## Y3BiO4Se2 (Amm2)
DFT-LDA results
hole conductivity effective mass (directional harmonic mean): 0.638 m_e

## rhombohedral InIr<sub>8</sub>La<sub>3</sub> (R3m), Ga-for-In substitution, 1 out of 4
DFT (PBEsol) results
energy of substitution: 0.10 eV

## orthorhombic Sn<sub>2</sub>ZnCdSb<sub>4</sub> (Ama2)
MACE-MPA-0 (machine-learned potential) results
volume: 34.2 Å³/atom

## tetragonal Ag<sub>3</sub>PdLa<sub>4</sub>(1 1 0) surface (P4/mmm), d<sub>slab</sub> = 10.6 Å
HSE06 hybrid DFT results
remark: doubtful
D(E) averaged from about 0.2 eV below to about 0.2 eV above E<sub>F</sub>: 0.733 states/eV per atom

## trigonal Zr<sub>3</sub>Hf<sub>2</sub>N<sub>4</sub>(10-11) surface (P-3m1), d<sub>slab</sub> = 5.4 Å
r2SCAN meta-GGA results
WF: 3.34 eV

## trigonal Cu<sub>3</sub>NiCo<sub>2</sub> (P3m1)
DFT (PBEsol) results
c<sub>13</sub>: 112.0 GPa
c<sub>33</sub>: 343.1 GPa
c<sub>44</sub>: 58.97 GPa
max. atomic spin moment m<sub>s</sub>: 1.656 μ_B
Poisson's ratio from the Hill-averaged bulk and shear moduli: 0.329
v<sub>L</sub> (polycrystal): 5.648 km/s

## orthorhombic Zn<sub>3</sub>CuAg<sub>2</sub>(0 1 0) surface (Cmmm), d<sub>slab</sub> = 19.0 Å
WC results
WF: 4.52 eV

## cubic AgKFr<sub>2</sub>F<sub>6</sub> (Fm-3m), neutral missing Fr atom, calculated in a cell of 30 atoms
HSE06 hybrid DFT results
remark: doubtful: the average over energy may be far from the value at the Fermi level itself, and can even change the other way
D(E) averaged from about 0.4 eV below to about 0.4 eV above E<sub>F</sub>: 0.278 states/eV per atom

## tetragonal Sn<sub>3</sub>AgNi<sub>12</sub> (P4/mmm)
DFT (PBEsol) results
compression modulus: 190 GPa

## tetragonal Al<sub>3</sub>CuRu (I4mm)
HSE06 hybrid DFT results
D(E) averaged from about 0.2 eV below to about 0.2 eV above E<sub>F</sub>: 0.171 states/eV per atom

## tetragonal Al<sub>5</sub>RhRu<sub>4</sub>(1 0 1) surface (P4/mmm), d<sub>slab</sub> = 8.7 Å
HSE06 hybrid DFT results
D(E) averaged from about 0.2 eV below to about 0.2 eV above E<sub>F</sub>: 0.284 states/eV per atom

## rhombohedral Ga<sub>7</sub>Te<sub>10</sub> (R32), Au-for-Te substitution (site 2 of 5), 1 out of 20
BEEF-vdW results
remark: doubtful: it includes the strain energy of another functional's geometry
energy of substitution: 0.99 eV

## orthorhombic molybdenum diphosphide (MoP<sub>2</sub>) (Cmc2<sub>1</sub>)
SOGGA results
D(E) averaged from about 0.4 eV below to about 0.4 eV above E<sub>F</sub>: 0.174 states/eV per atom

## PtOF<sub>2</sub>, Se-for-F substitution (2-fold site) in a sheet, 1 out of 16
HSE06 hybrid DFT results
theoretical widest band gap in the vicinity of the Fermi level: 1.728 eV
theoretical E<sub>LUMO</sub> − E<sub>HOMO</sub>: 1.728 eV
total spin moment per cell: 1 μ_B
max. atomic spin moment m<sub>s</sub>: 0.574 μ_B

## rock-salt tin selenide(1 1 0) surface, d<sub>slab</sub> = 10.5 Å
optB88-vdW results
WF: 4.43 eV
experiment: SnSe (Pnma): work function 3.9 eV

## ZrI4 (C2/c), neutral Zr vacancy, 40-atom cell, Zr-rich
rVV10 results
formation energy E<sub>f</sub>: 5.55 eV

## hexagonal IrBa(11-20) surface (P6<sub>3</sub>/mmc), d<sub>slab</sub> = 10.5 Å
r2SCAN meta-GGA results
remark: doubtful
surface energy per unit area: 0.78 J m⁻²

## rhombohedral calcium nitride hydride (Ca<sub>2</sub>NH) (R-3m), (11-20) surface plane, d<sub>slab</sub> = 10.6 Å
BEEF-vdW results
EA: 2.18 eV

## full-Heusler Co<sub>2</sub>MnGe, Sb-for-Ge substitution, 1 out of 8
r2SCAN meta-GGA results
lattice parameter along the a axis: 5.722 Å
mean dopant-site bond length (CN = 8): 2.529 Å
relative change in mean atomic volume: 1.955 %

## WNi4 (I4/m), Mo substituting for W, 25% Mo
r2SCAN meta-GGA results
D(E) averaged from about 0.4 eV below to about 0.4 eV above E<sub>F</sub>: 0.976 states/eV per atom

## tetragonal NiV(0 0 1) surface (P4/nmm), d<sub>slab</sub> = 10.8 Å
r2SCAN+rVV10 results
D(E) averaged from about 0.2 eV below to about 0.2 eV above E<sub>F</sub>: 0.902 states/eV per atom
spin polarization near the Fermi level: 30.18 %
max. atomic spin moment m<sub>s</sub>: 1.682 μ_B

## CoPbO6At (P312), (11-20) surface, 7.8 Å film
r2SCAN meta-GGA results
mean NN distance: 1.898 Å
extent of the slab's atomic coordinates along the surface normal: 7.064 Å
shortest nearest-neighbor distance: 1.639 Å

## orthorhombic Al<sub>6</sub>CoRh<sub>2</sub>Ru<sub>3</sub> (Immm)
MACE-MPA-0 (machine-learned potential) results
G<sub>VRH</sub>: 132.0 GPa
Young's modulus (Voigt–Reuss–Hill average): 326.9 GPa
Poisson's ratio from the Hill-averaged bulk and shear moduli: 0.238
v<sub>L</sub> (polycrystal): 7.096 km/s
polycrystalline shear wave velocity: 4.159 km/s
θ<sub>D</sub> from elastic constants: 580.4 K

## rhombohedral Al<sub>2</sub>In<sub>2</sub>BAs<sub>5</sub> (R3m), Ge-for-In substitution (site 2 of 2), 1 out of 8
r2SCAN meta-GGA results
lattice parameter along the a axis: 4.023 Å
lattice parameter c: 49.56 Å
mean dopant-site bond length (CN = 4): 2.460 Å
relative change in mean atomic volume: -0.676 %

## hexagonal AlAgY(10-10) surface (P-62m), d<sub>slab</sub> = 18.6 Å
DFT (PBEsol) results
surface energy per unit area: 1.42 J m⁻²

## 3R-molybdenum disulfide, As-for-Mo substitution, 1 out of 16
r2SCAN+D3(BJ) results
energy of substitution: 5.65 eV

## rhombohedral Ti<sub>4</sub>Hf<sub>3</sub>C<sub>2</sub>N<sub>5</sub> (R3m), O-for-N substitution (site 2 of 5), with 20% oxygen
r2SCAN meta-GGA results
lattice parameter along the a axis: 3.128 Å
lattice parameter c: 53.14 Å
mean dopant-site bond length (CN = 6): 2.244 Å
relative change in mean atomic volume: 0.589 %

## tetragonal ordered In<sub>0.2</sub>Ga<sub>0.8</sub>P(1 0 0) surface (I-4m2), d<sub>slab</sub> = 5.9 Å
HSE06 hybrid DFT results
theoretical E<sub>gap</sub>: 0.95 eV

## trigonal Al<sub>3</sub>AgLa<sub>3</sub>Ge<sub>2</sub> (P31m), neutral missing Ge atom, calculated in a cell of 27 atoms
HSE06 hybrid DFT results
D(E) averaged from about 0.4 eV below to about 0.4 eV above E<sub>F</sub>: 0.390 states/eV per atom

## La3Rh2PtSn3 (P-62m), (10-10) surface, 6.5 Å film
vdW-DF2 results
D(E) averaged from about 0.2 eV below to about 0.2 eV above E<sub>F</sub>: 0.725 states/eV per atom

## trigonal Ca<sub>2</sub>SrO<sub>3</sub>(10-10) surface (P-3m1), d<sub>slab</sub> = 6.0 Å
DFT-LDA results
theoretical E<sub>gap</sub>: 1.22 eV

## monoclinic Ga<sub>2</sub>In<sub>6</sub>P<sub>2</sub>As<sub>5</sub>Te (Cm), small pair separation
DFT (PBEsol) results
theoretical E<sub>LUMO</sub> − E<sub>HOMO</sub>: 0.000 eV